DFT results

TaZrC (P2/m) / RPA@r2SCAN / mixing energy relative to Zr2C and Ta2C in the P-3m1 structure: 43.67 meV atom⁻¹
Ta7ZrC4 (P3m1) / hybrid DFT (HSE06) (remark: doubtful) / mixing energy relative to Zr2C and Ta2C in the P-3m1 structure: 12.93 meV atom⁻¹